Calculated properties

We ran PBEsol ΔSCF on r²SCAN+rVV10 geometries on a surface Hf atom (bonded to 6 O, and to O of the adsorbate; 1.6 Å below the adsorbate-free surface's top heavy atom; one of 2 alike) beside the adsorbed product of the step O-H* + MoO2Cl2 → O-MoO2Cl* + HCl on HfO2(-111) (monoclinic, hydroxylated, 2.3 terminal OH nm⁻² + 2.3 bridging OH nm⁻²) (surface coverage 0.76 nm⁻²) (remark: its lab check passed, but had no case like this; the product may have lower forms; less sure for a transition metal in a compound) and found that its XPS chemical shift of Hf 4f7/2 from the substrate component is 0.15 eV.